Calculated properties

crystal	symmetry	case	functional	remark	energy of substitution [eV]
triclinic In2GaAl3As6	No. 1	Tl-on-Ga substitution (Tl_{Ga}), on 1 of 4 sublattice sites	DFT-PBEsol	-	0.97
trigonal SrCaSi4	No. 164	Cd-on-Ca substitution (Cd_{Ca}), on 1 of 4 sublattice sites	PET-OMAD-S (machine-learned potential)	-	2.26
orthorhombic Fe4GaAl3	No. 47	Ru-on-Fe substitution (Ru_{Fe}) (next to 8 Al), on 1 of 16 sublattice sites	PET-OMat-S (machine-learned potential)	-	-0.59
tetragonal WV2O6	No. 136	Sn-on-vanadium substitution (Sn_{V}), on 1 of 8 sublattice sites	DFT-HSE06	doubtful: it includes the strain energy of another functional's geometry	4.04
trigonal Zr3S2Te4	No. 156	Bi-on-Zr substitution (Bi_{Zr}) (site 2 of 3), on 1 of 12 sublattice sites	r²SCAN+D3(BJ)	-	3.65
L12 VRh3	-	Ag-on-Rh substitution (Ag_{Rh}), on 1 of 24 sublattice sites	rev-vdW-DF2	doubtful: it includes the strain energy of another functional's geometry	1.57
wurtzite-stannite Ag2HgSnSe4	-	Cd-on-Hg substitution (Cd_{Hg}), on 1 of 4 sublattice sites	DFT-r2SCAN	-	-1.00
tetragonal CoPtPdCu	No. 99	Ga-on-Cu substitution (Ga_{Cu}), on 1 of 8 sublattice sites	r²SCAN+rVV10	doubtful: it includes the strain energy of another functional's geometry	-1.46
cubic NaInGe	No. 216	Cd-on-Na substitution (Cd_{Na}), on 1 of 8 sublattice sites	r²SCAN-L	doubtful: it includes the strain energy of another functional's geometry	1.19
ScBi2InO6	R3	Pb substituting for Bi (site 2 of 2), 1 in 8	PET-OMat-S (machine-learned potential)	-	0.58
TiS	P63/mmc	Br substituting for S, 1 in 18	r²SCAN+SOC	-	2.26
SnTe3	P4/mmm	Bi substituting for Sn, 1 in 8	DFT-r2SCAN	doubtful	0.25
Ta4N5	I4/m	P substituting for N (4-fold site), 1 in 20	optPBE-vdW	-	3.37
monoclinic La2Pt3Zn2	No. 11	Au-on-Zn substitution (Au_{Zn}), on 1 of 8 sublattice sites	optPBE-vdW	doubtful: it includes the strain energy of another functional's geometry	0.16
tetragonal HfTaAg	No. 129	Mo-on-Ta substitution (Mo_{Ta}), on 1 of 8 sublattice sites	DFT-r2SCAN	-	-0.26
tetragonal Ca2Ru2O7	No. 141	Pb-on-Ru substitution (Pb_{Ru}), on 1 of 8 sublattice sites	vdW-DF2	doubtful: it includes the strain energy of another functional's geometry	2.40
monoclinic Ti2Mo4Si5	No. 15	As-on-Si substitution (As_{Si}) (next to 6 Mo, 3 Si and 1 Ti), on 1 of 20 sublattice sites	DFT-r2SCAN	-	0.82
orthorhombic Ba2Au4Sn3Sb	No. 21	Ca-on-Ba substitution (Ca_{Ba}), on 1 of 6 sublattice sites	DFT-PBEsol	-	0.73
Ga4P3As	Cmc21	Ge substituting for As, 1 in 4	DFT-PBEsol	-	1.26
Ca5Pd2Ge	Fmmm	Ni substituting for Pd, 1 in 8	DFT-HSE06	-	1.60
Mo3Te4	R-3	Hf substituting for Mo, 1 in 12	r²SCAN+rVV10+SOC	doubtful: it includes the strain energy of another functional's geometry	-0.60
monoclinic LaYRu2Zn	No. 8	Ti-on-Y substitution (Ti_{Y}), on 1 of 6 sublattice sites	DFT-r2SCAN	-	0.81
monoclinic Sn6S2SeTe3	No. 12	P-on-Te substitution (P_{Te}) (site 2 of 2), on 1 of 9 sublattice sites	mBEEF	doubtful: it includes the strain energy of another functional's geometry	0.57
hexagonal MoN	No. 194	Sr-on-Mo substitution (Sr_{Mo}) (site 1 of 2), on 1 of 16 sublattice sites	DFT-r2SCAN	-	1.61
trigonal Sc3NiGa2Al3	No. 157	Cu-on-Ga substitution (Cu_{Ga}), on 1 of 6 sublattice sites	DFT-PBEsol	-	0.78
phi-Mn3Al10	-	Si-on-Al substitution (Si_{Al}) (13-fold site), on 1 of 20 sublattice sites	DFT-HSE06	doubtful	0.63
trigonal Cd2Hg2Se3Te	No. 156	As-on-Se substitution (As_{Se}) (next to 1 Cd and 3 Hg), on 1 of 12 sublattice sites	DFT-r2SCAN	-	1.41
monoclinic As2Se3	No. 14	Cl-on-Se substitution (Cl_{Se}) (site 1 of 3), on 1 of 24 sublattice sites	r²SCAN+SOC	doubtful: it includes the strain energy of another functional's geometry	0.41
monoclinic SnGeSi4	No. 6	P-on-Si substitution (P_{Si}) (site 4 of 8), on 1 of 16 sublattice sites	DFT-r2SCAN	-	0.45
rhombohedral BaRhCu2	No. 160	Cs-on-Ba substitution (Cs_{Ba}), on 1 of 8 sublattice sites	DFT-r2SCAN	-	1.75
orthorhombic URh2Ge2	No. 67	Sn-on-Ge substitution (Sn_{Ge}) (5-fold site), on 1 of 12 sublattice sites	DFT-PBEsol	not the ground state	0.89
orthorhombic CuPS	No. 62	Te-on-P substitution (Te_{P}), on 1 of 8 sublattice sites	r²SCAN+SOC	doubtful: it includes the strain energy of another functional's geometry	1.55